Task: estimate the HSE result for cubic La4InAgS8 (F-43m).
Answer: energy relative to the composition-weighted average of La5AgS8 and In5AgS8 in their F-43m forms 20.55 meV/atom

Task: estimate the HSE result for rhombohedral LaIn4AgS8 (R3m).
Answer: energy relative to the composition-weighted average of La5AgS8 and In5AgS8 in their F-43m forms 45.89 meV/atom